Simulation summary

| Crystal | System | Functional | Remark | Result |
|---|---|---|---|---|
| chlorine-passivated Si(100)-2×1 surface with a single Cl on every dimer atom | C atom (in C3H6O2; bonded to 2 O and C, and to Si of the surface) of reacted EtCOOH (inserted into a surface Si-Si bond), surface coverage 0.85 nm⁻² | r2SCAN+rVV10 | other products may be lower | smallest bond length d(C–O) 1.41 angstrom; largest bond length d(C–O) 1.43 angstrom; interatomic distance between bonded C atoms 1.52 angstrom; C–Si(surf) bond length 1.91 angstrom; vertical offset Δz from the highest non-H atom of the pre-adsorption surface -0.5 angstrom |
| a-SiO$_2$ with OH coverage of 4.1 nm⁻² | C atom (in a molecule with no bond to the surface; bonded to 2 O and C) of intact adsorbed acetic acid, surface coverage 0.69 nm⁻² | r2SCAN+rVV10 | one small patch, and a learned potential made the glass; the surface is metastable, as it has a lower form | smallest bond length d(C–O) 1.23 angstrom; largest bond length d(C–O) 1.32 angstrom; interatomic distance between bonded C atoms 1.49 angstrom; vertical offset Δz from the highest non-H atom of the pre-adsorption surface -0.5 angstrom |
| (110) surface of molybdenum with a 2×1 superstructure of oxygen in threefold hollows at half-monolayer coverage | C atom (bonded to 2 O and C) of intact adsorbed EtCOOH, surface coverage 0.89 nm⁻² | r2SCAN+rVV10 | - | smallest bond length d(C–O) 1.26 angstrom; largest bond length d(C–O) 1.29 angstrom; interatomic distance between bonded C atoms 1.48 angstrom; vertical offset Δz from the highest non-H atom of the pre-adsorption surface 1.9 angstrom |
| clean W(110) surface | C atom (bonded to 2 O and C, and to W of the surface) of intact adsorbed acetic acid, surface coverage 0.88 nm⁻² | r2SCAN+rVV10 | at best metastable, as a reacted form is lower | smallest bond length d(C–O) 1.45 angstrom; largest bond length d(C–O) 1.47 angstrom; interatomic distance between bonded C atoms 1.50 angstrom; C–W(surf) bond length 2.20 angstrom; vertical offset Δz from the highest non-H atom of the pre-adsorption surface 2.0 angstrom |